DFT results

When a cubic TaN(100)/TiN(100) stack is calculated with r²SCAN+rVV10, the work of separation is 3.19 J/m², the shortest distance across is 2.15 Å and the contact potential is 0.396 eV. When a WSi2(001)/Hf3Te2(001) stack is calculated with r²SCAN+rVV10, the work of separation is 0.577 J/m², the shortest distance across is 2.99 Å and the contact potential is 0.535 eV. When F-43m CdSe(110) on Fd-3m La2Hf2O7(110) is calculated with r²SCAN+rVV10, the work of separation is 0.499 J/m², the shortest distance across is 2.19 Å and the interface dipole is 0.958 eV. We ran r²SCAN+rVV10 on a PtGe(001)/Ac(100) stack and found that its work of separation is 2.84 J/m², its shortest distance across is 2.97 Å and its contact potential is 2.12 eV. We ran r²SCAN+rVV10 on a Zn(0001)/KSmS2(10-14) stack (remark: this method failed a lab check: work of separation) and found that its work of separation is 0.627 J/m². We ran r²SCAN+rVV10 on I4/mmm Cs2HgO2(110) on Pnma Rb2ZnCl4(001) and found that its work of separation is 0.292 J/m², its shortest distance across is 2.84 Å and its interface dipole is -0.415 eV. We ran r²SCAN+rVV10 on an Al(110)/CsHgF3(110) stack (remark: this method failed a lab check: work of separation) and found that its work of separation is 2.20 J/m². We ran r²SCAN+rVV10 on a Ti2AlC(0001)/Zn2PN3(100) stack (remark: this method failed a lab check: work of separation) and found that its work of separation is 2.83 J/m². We ran r²SCAN+rVV10 on a La(111)/Ta2C(01−11) (anti-CdI2 type) stack and found that its work of separation is 2.71 J/m², its work of adhesion (at most twice the metal's surface energy) is 1.70 J/m², its contact angle is 0 degrees and its spacing is 2.57 Å. We ran r²SCAN+rVV10 on a NiGe(001)/CaPdF6(01-12) stack (remark: this method failed a lab check: work of separation) and found that its work of separation is 2.37 J/m². We ran r²SCAN+rVV10 on Fm-3m Pt(110) on C2/c BiO2(100) (remark: this method failed a lab check: work of separation) and found that its work of separation is 1.57 J/m². When a MgAl2C2(0001)/Ca2Ge(100) stack is calculated with r²SCAN+rVV10, the work of separation is 0.779 J/m², the shortest distance across is 2.51 Å and the interface dipole is 1.09 eV. When a HfS2(0001)/GaF3(0001) stack is calculated with r²SCAN+rVV10, the work of separation is 0.0939 J/m², the shortest distance across is 2.95 Å and the interface dipole is 0.00549 eV. We ran r²SCAN+rVV10 on P-3m1 ZrTe2(0001) on Im-3m W(110) and found that its work of separation is 1.48 J/m², its shortest distance across is 2.72 Å and its contact potential is 0.0485 eV. We ran r²SCAN+rVV10 on a cubic ZrO2(111)/GaS(0001) stack, lattice match 2 and found that its work of separation is 0.278 J/m², its shortest distance across is 3.06 Å and its interface dipole is -0.00714 eV. We ran r²SCAN+rVV10 on a Ba2ZrO4(001)/GaSb(100) stack, lattice match 2 and found that its work of separation is 1.04 J/m², its shortest distance across is 1.88 Å and its interface dipole is -2.87 eV. We ran r²SCAN+rVV10 on P63/mmc Pm(0001) on P4/mmm CoPt(001) and found that its work of separation is 4.09 J/m², its shortest distance across is 2.74 Å and its contact potential is -1.91 eV. We ran r²SCAN+rVV10 on a Ra(110)/PtSi(011) stack and found that its work of separation is 1.96 J/m², its shortest distance across is 3.18 Å and its contact potential is -2.69 eV. We ran r²SCAN+rVV10 on a Bi2Se3O10(100)/NaInSe2(01-12) stack and found that its work of separation is 0.708 J/m², its shortest distance across is 2.36 Å and its interface dipole is 0.298 eV. We ran r²SCAN+rVV10 on a V3Ge(110)/SrHg(110) stack and found that its work of separation is 2.13 J/m², its shortest distance across is 2.68 Å and its contact potential is 0.836 eV. We ran r²SCAN+rVV10 on a GeAsSe(001)/Ag2BaSnS4(001) stack and found that its work of separation is 0.263 J/m², its shortest distance across is 2.96 Å and its interface dipole is -0.237 eV. We ran r²SCAN+rVV10 on a monoclinic Ga2O3(100)/CdSnP2(100) stack, lattice match 2 and found that its work of separation is 0.114 J/m², its shortest distance across is 1.72 Å and its interface dipole is -0.330 eV. We ran r²SCAN+rVV10 on a Ni(100)/K2HgO2(001) stack (remark: this method failed a lab check: work of separation) and found that its work of separation is 0.392 J/m². We ran r²SCAN+rVV10 on a Gd3BiO3(100)/trigonal Si3N4(10-10) stack and found that its work of separation is 2.23 J/m², its shortest distance across is 1.61 Å and its interface dipole is -0.473 eV.